First-principles data

| formula | space group | method | N(EF) [per eV per atom] |
|---|---|---|---|
| AlZn₂Fe₅ | I4/mmm | r2SCAN | 0.42 |
| GaCoHf₂ | P2₁/m | r2SCAN | 0.50 |
| AlScY₂O | P4/mmm | r2SCAN | 0.71 |
| Sr2RuIrSi2 | P-4m2 | r2SCAN | 0.41 |
| ScPd₂Ba₃O₉ | P3̄m1 | r2SCAN | 0.54 |
| Y2ScZrSb2 | Immm | r²SCAN+rVV10 | 0.76 |
| CaGeSi | R3̄m | r2SCAN | 0.15 |
| La₇Ca₂ | P3̄1m | r2SCAN | 0.97 |
| NiMg₂Ca₈ | C2/m | r2SCAN | 0.95 |
| Hf2NiAu3Al2 | P3m1 | r2SCAN | 0.40 |
| RhRuSc₆ | I4/mmm | r2SCAN | 0.57 |
| GaZnMo₄C₂ | P6̄m2 | r2SCAN | 0.46 |